At the HISS level, a Si dangling bond (backed by two Si and one O) with added NH2 near the interface of HfO2/SiO2 on Si(001) (d = 0.6 Å into Si, interface 1: upper Si(001)/SiO₂) (remark: one site in one model; the site was built around H, so may be tight; a lower structure may be missing; not checked against measurements) shows a binding energy of NH₂ at the defect relative to a free NH₂ radical (positive if bound), same charge 0 before and after of 4.00 eV, a binding energy (positive if bound) relative to a free NH2 radical (Fermi level at the VBM of Si) of 3.50 eV, a binding energy (positive if bound) relative to a free NH2 radical (Fermi level at mid-gap of Si) of 4.00 eV and a binding energy (positive if bound) relative to a free NH2 radical (Fermi level at the CBM of Si) of 4.00 eV.